HSE run on alpha-Al2O3 [R-3c], La on Al's site next to Zn on Al's site, charge 0, spin 1/2, about C1 symmetry, nucleus: O with 4 Al at 1.85 to 1.98 Å, 2.54 Å from the atom with the most spin finished: PAW-sphere p spin population of the atom = 0.028 electrons
HSE run on monoclinic hafnium(IV) oxide [P21/c, no. 14], defect pair of a Lu atom occupying a Hf lattice site and a Sn atom occupying a Hf lattice site (Lu_Hf–Sn_Hf), charge +1, spin 1, about C1 symmetry, nucleus: O with 3 Hf at 2.03 to 2.16 Å, 2.79 Å from the atom with the most spin finished: PAW-sphere p spin population of the atom = 0.044 electrons